compound  space group  system  theory  remark  highest optical phonon frequency at Γ [cm-1]
CaAl2  I4/mmm  -  LDA  without LO-TO splitting  273
Ba3HfSn2O9  P4/mmm  -  MACE-MPA-0 (machine-learned potential)  without LO-TO splitting  667
SnSi7  R3  -  PET-MAD-S 1.6 (machine-learned potential)  without LO-TO splitting  468
Y2PF3  Cmmm  -  PET-MAD-S 1.6 (machine-learned potential)  without LO-TO splitting  506
TaMo  Cmmm  -  PBEsol  without LO-TO splitting  223
Ga2Al3As3Sb2  R3m  -  MACE-MPA-0 (machine-learned potential)  without LO-TO splitting  347
hcp Ir  -  external pressure of 15 GPa  PET-OMat-S (machine-learned potential)  without LO-TO splitting  217
Al6AsSb5  Cm  -  PET-MAD-S 1.6 (machine-learned potential)  without LO-TO splitting  344